DFT results

## Ba4GaO (space group Pmn21), neutral Ba vacancy (13-fold site), 24-atom cell
r²SCAN results
largest displacement of a host atom: 3.210 Å

## BaRhPd2Ga4 (space group R-3m), neutral Ba interstitial, 32-atom cell, from the pure elements
MACE-MPA-0 (machine-learned potential) results
formation energy: 3.42 eV

## orthorhombic Mg1 S2 Se1 Zn2 (space group Imm2)
HSE06 results
calculated Eg^dir: 3.174 eV
hole conductivity effective mass (directional harmonic mean): 0.490 m_0

## trigonal Cu4 Ga1 Pt1 (space group P-3m1), (11-20) surface, 4.1 Å thick
optB88-vdW results
work function Φ: 4.73 eV

## triclinic La1 O2 (space group P-1), O-site Cl (site 3 of 3), 1/18 substitution
r²SCAN results
substitutional energy: -0.89 eV

## LaAg2SnGe (space group I4mm), (100) surface, 8.8 Å film
PBEsol results
work function Φ: 3.65 eV

## monoclinic Al3 Si2 Y2 (space group C2/m), (100) surface, 14.9 Å thick
r²SCAN results
⟨dNN⟩: 2.653 Å
slab thickness d between the centres of the outermost atoms: 13.39 Å
shortest interatomic distance: 2.357 Å

## cubic Al1 F6 Fr2 Tl1 (space group Fm-3m), (110) surface, 12.9 Å thick
PBEsol results
ionisation energy: 6.74 eV

## tetragonal Ag1 Ca3 Mg2 (space group P4/mmm), (110) surface, 7.9 Å thick
r2SCAN+D3(BJ) results
calculated band-gap energy: 0.00 eV

## tetragonal Cu2 Ga1 Te4 Zn1 (space group I-42m)
r2SCAN+rVV10 results
electronic DOS in a window of about ±0.4 eV centered on the Fermi energy: 0.423 states/eV per atom

## orthorhombic Ba1 In2 Ir1 (space group Cmcm), (110) surface, 12.3 Å thick
LDA results
remark: doubtful
electronic DOS in a window of about ±0.2 eV centered on the Fermi energy: 0.724 states/eV per atom

## rhombohedral ordered Cs₀.₂₅Rb₀.₇₅Au (space group R-3m), (10-10) surface, 8.3 Å thick
PBEsol results
specific surface energy: 0.21 J m⁻²

## rhombohedral C3 Nb1 Ta2 Ti1 (space group R3m), neutral Ta on the Nb site, supercell of 28 atoms
BLYP results
electronic DOS in a window of about ±0.4 eV centered on the Fermi energy: 0.476 states/eV per atom

## rhombohedral Mn1 Pt2 Sn4 (space group R-3m)
PBEsol results
electronic DOS in a window of about ±0.2 eV centered on the Fermi energy: 0.384 states/eV per atom
DOS spin polarization near EF: -15.60 %
Voigt–Reuss–Hill shear modulus: 40.01 GPa
Young's modulus (Voigt–Reuss–Hill average): 106.1 GPa
elastic constant C11: 143.2 GPa
elastic constant C12: 79.23 GPa

## tetragonal ordered Cd₀.₂Hg₀.₈Se₀.₈Te₀.₂ (space group I-4m2), (100) surface, 4.4 Å thick
r²SCAN results
⟨dNN⟩: 2.614 Å
slab thickness d between the centres of the outermost atoms: 3.085 Å
shortest interatomic distance: 2.586 Å

## Li2GeZrSe4 (space group P2/m), Sb substituting for Se (next to 1 Ge, 3 Li and 2 Zr), 1 in 16
PBEsol results
substitutional energy: 2.27 eV

## Mn2Ag2AsS6 (space group C2/m), (110) surface, 15.2 Å film
HSE06 results
remark: not the ground state
calculated band-gap energy: 0.00 eV

## orthorhombic Ba1 Cu1 Te3 Y1 (space group Cmcm), Te-site As (6-fold site), 1/18 substitution
r2SCAN+rVV10 results
remark: doubtful
substitutional energy: 1.45 eV

## tetragonal Mo1 Ta8 (space group I4/mmm)
PBEsol results
volume: 17.4 Å³/atom

## Ca3Ni8In (space group R3m), neutral Ni vacancy (site 3 of 4), 36-atom cell, from the pure elements
AM05 results
remark: doubtful: it includes the strain energy of another functional's geometry
formation energy: 1.44 eV

## monoclinic Ga1 Ir1 O6 Sr2 (space group C2/m)
r²SCAN results
average nearest-neighbor distance around Sr (CN = 12): 2.777 Å

## Sr4SnO6 (space group R-3c), In substituting for Sn, 1 in 4
r²SCAN results
substitutional energy: 2.45 eV

## tetragonal Sb4 Zr3 (space group I4/mmm), Sb-site Si (next to 4 Sb and 6 Zr), dopant: Si, 25%
PBEsol results
electronic DOS in a window of about ±0.4 eV centered on the Fermi energy: 0.504 states/eV per atom

## hexagonal Al1 C2 Ti3 (space group P6₃/mmc), C-site Ge, 1/16 substitution
HSE06 results
substitutional energy: 4.36 eV